Simulation summary

- hexagonal Y₁₀Si₃Sb₃ (space group P6̄2m): r²SCAN ε2 at 3 eV excluding the intraband (Drude) term 12, ε2 at 5 eV excluding the intraband (Drude) term 9.8
- trigonal Zn₃MgLa₂ (space group P3̄m1): r²SCAN B0 50 GPa
- orthorhombic La₂NTe (space group Cccm): HSE06 calculated E_gap 0.42 eV
- monoclinic Zn₃MgCa₃ (space group P2₁/m): r²SCAN calculated E_gap 0.00 eV